Calculated properties

Compound; Space group; Method; Remark; Bulk over shear modulus; Longitudinal sound speed [km/s]; Transverse sound speed [km/s]; Mean sound speed [km/s]; Debye temperature [K]; Minimum lattice thermal conductivity [W/(m K)]
Ta6Ga5; P63/mmc; r2SCAN meta-GGA; metallic, and in good metals electrons carry most of the heat; 1.93; 4.83; 2.67; 2.98; 345; 0.86